{"compound": "CsLuBiF7", "space_group": "Cmcm", "method": "HSE06", "calculated E_gap [eV]": 6.73}
{"compound": "AcAlCl6", "space_group": "C2", "method": "HSE06", "calculated E_gap [eV]": 6.50}
{"compound": "delafossite AgLuO2", "method": "HSE06", "calculated E_gap [eV]": 3.51}
{"compound": "Cs2La(N3)Te2", "space_group": "P-3m1", "method": "r²SCAN", "calculated E_gap [eV]": 2.22}
{"compound": "RaSr2Cl6", "space_group": "Immm", "method": "DD-r²SCANH with spin-orbit coupling", "calculated E_gap [eV]": 8.31}
{"compound": "Ba2YBiO6", "space_group": "C2/m", "method": "PBE", "calculated E_gap [eV]": 1.87}
{"compound": "RaLu2O4", "space_group": "Cmcm", "method": "DD-r²SCANH with spin-orbit coupling", "calculated E_gap [eV]": 5.38}
{"compound": "Na4SiS4", "space_group": "P-421c", "method": "HSE06", "calculated E_gap [eV]": 3.98}